Simulation summary

Within DFT-r2SCAN, GaIn<sub>4</sub>Ni<sub>3</sub> [R-3m] is found to have a crystallographic density D<sub>x</sub> of 8.39 g/cm3, a formation energy with respect to competing phases of 24 meV atom⁻¹, an energy of cohesion of 3.53 eV atom⁻¹ and a density of states at the Fermi energy of 0.34 per eV per atom.
Be<sub>3</sub>Mn<sub>2</sub>Ni [P6<sub>3</sub>/mmc] was studied in DFT-PBE, where its magnetic moment per atom equals 0.00 μB per atom.
Within DFT-r2SCAN, BaCo3O6 [Cmcm] is found to have a max. atomic moment of 0.25 Bohr magnetons, a J<sub>s</sub> of 0.00 T, an abs(P(E<sub>F</sub>)) of 0.0 % and an energy by which FM order is favored over the best competing order of 0.0 meV per magnetic atom.
Within DFT-r2SCAN, La<sub>3</sub>LiSe<sub>5</sub> [P6<sub>3</sub>/mcm] is found to have a cell volume per atom of 25.4 Å^3/atom.